We ran GGA-PBEsol on antifluorite Mg2Ge [Fm-3m] (uniaxial [001] strain of -1%) (remark: doubtful: the smearing may have much effect on the result) and found that its optical reflectivity at a wavelength of 589 nm is 52.12 %, its real part of the complex refractive index at 589 nm is 5.816 and its extinction coefficient at 589 nm is 1.460. In experiments on unstrained Mg2Ge (Fm-3m), the refractive index is 3.9 (at 550 nm, approximate value). We ran WC on CdSc2Zr [P4/mmm] (ε_biax = +1.5% in the (001) plane) and found that its N(E) within ~0.2 eV of EF is 1.046 states/eV per atom and its ⟨vF⟩ is 2.339 10⁵ m/s. When IrSbP [P21/c] (ε_biax = +1.6% in the (001) plane) is calculated with TASK (remark: doubtful), the effective mass of electrons is 0.41 m_0. When ScBi2Se4 [R-3m] is calculated with r2SCAN+rVV10, the E_form is -0.8 eV per atom.